| compound | space group | case | theory | mean nearest-neighbour distance [Å] | mean distance d_avg of the 3 nearest atoms from the Ta site [Å] |
|---|---|---|---|---|---|
| TiTa3Al2C2 | #156 | in the TiW3Al2C2 lattice | DFT (PBEsol) | 2.271 | 2.137 |